Simulation summary

Within r2SCAN, MnYbGe (P-62m, No. 189) is found to have a net magnetization of 0.00 μB/atom.

Within r2SCAN, KEuSe2O8 (P-1, No. 2) is found to have a net magnetization of 0.50 μB/atom.